Within r²SCAN, orthorhombic AuZnSr$_{3}$Ba (Pmm2, #25) (remark: doubtful: the cell and its end members may not have kept one structure) is found to have a ΔE$_{mix}$ vs. P4/mmm Sr$_{4}$ZnAu and P4/mmm Ba$_{4}$ZnAu of 1.492 meV per atom.